When the aqueous cleavage of the Si-O bond of Si(OSiH3)(CH3)2-OSiH3 (a cluster model of a low-k organosilicate) by water (helped by H3PO4) (3 further explicit waters, etchant at 1 mol/L, direct path with no adduct) is calculated with LC-ωPBE-D3(BJ)/SMD//B3LYP-D4 (remark: this method missed its lab check), the ΔG‡ at 25 °C (maximum rise in G from the reactants or any prior minimum) is 97.9 kJ/mol and the log10 of the Eyring rate constant per bond (s⁻¹) at 25 °C and 1 M etchant is -4.4.

We ran LC-ωPBE-D3(BJ)/SMD//B3LYP-D4 on the aqueous cleavage of the Si-Cl bond of SiH(SiH3)2-Cl (a cluster model of silicon after a halogen's etch) by F⁻ (3 further explicit waters, etchant at 1 mol/L, an alternative to the lowest path found, associative path) (remark: this method missed its lab check; rough, as a constrained structure stands in for a saddle) and found that its ΔG‡ at 25 °C (maximum rise in G from the reactants or any prior minimum) is 36.6 kJ/mol.